Calculated properties

BaGe2IrPb in #107
functional: DFT-PBEsol
theoretical band gap: 0.00 eV

GaGeV2 in #194
functional: DFT (LDA)
volume: 14.9 Å³/atom

CrMo6Nb in #65
functional: DFT-PBEsol
bulk modulus: 264 GPa

GeO6Si2 in #21
functional: DFT (LDA)
theoretical band gap: 4.55 eV